DFT results

We ran SevenNet-0 (machine-learned potential) on Zn2AsI (I-42d, #122) and found that its highest zone-centre vibration of the computed cell is 232.3 cm⁻¹.
We ran PET-OMat-S (machine-learned potential) on Ti3MoNi2 (P4/mmm, #123) and found that its highest zone-centre vibration of the computed cell is 287.4 cm⁻¹.